First-principles data

1. AuIn3Ni2Y3 (space group P-62m, No. 189), (10-10) facet, film 6.5 angstroms in thickness: AM05 (remark: doubtful: it includes the strain energy of another functional's geometry) surface energy σ 1.56 J/m2
2. Ag2Cu3 (space group R-3m), (10-11) surface, 4.7 Å film: HSE06 hybrid DFT (remark: doubtful: it includes the strain energy of another functional's geometry) surface energy σ 1.06 J/m2
3. AgPdSc2 (space group P4/mmm, No. 123), (110) facet, film 9.4 angstroms in thickness: DFT (PBEsol) surface energy σ 1.28 J/m2
4. AgAlMg6 (space group I4/mmm, No. 139), (100) facet, film 8.9 angstroms in thickness: MACE-MPA-0 (machine-learned potential) surface energy σ 0.70 J/m2
5. CHf2Ru6 (space group Fm-3m, No. 225), (111) facet, film 9.1 angstroms in thickness: DFT (PBEsol) surface energy σ 2.83 J/m2
6. Zn2ZrF8 (space group C2/m), (001) surface, 12.8 Å film: optB86b-vdW (remark: doubtful: it includes the strain energy of another functional's geometry) surface energy σ 0.26 J/m2
7. B-tantalum pentoxide, (001) facet, film 8.0 angstroms in thickness: HSE06 hybrid DFT surface energy σ 1.58 J/m2
8. Ta4TiW5 (space group P4/mmm, No. 123), (110) facet, film 4.5 angstroms in thickness: DFT (PBEsol) surface energy σ 3.06 J/m2
9. BiLaY (space group P4/nmm, No. 129), (100) facet, film 6.9 angstroms in thickness: DFT-LDA (remark: doubtful: it includes the strain energy of another functional's geometry) surface energy σ 1.11 J/m2
10. Cr3V4 (space group Cm, No. 8), (010) facet, film 5.8 angstroms in thickness: HSE06 hybrid DFT (remark: doubtful: it includes the strain energy of another functional's geometry) surface energy σ 3.34 J/m2
11. AsGa3In2Sb4 (space group Imm2, No. 44), (100) facet, film 6.6 angstroms in thickness: r2SCAN+SOC (remark: doubtful: it includes the strain energy of another functional's geometry) surface energy σ 0.53 J/m2
12. Ge5S2SeTe2 (space group Cm, No. 8), (010) facet, film 4.0 angstroms in thickness: HISS (remark: doubtful: it includes the strain energy of another functional's geometry) surface energy σ 0.09 J/m2